Simulation summary

crystal  symmetry  functional  hole mass (harmonic mean over directions) [m_e]
YHfNO2  I212121  r2SCAN  1.006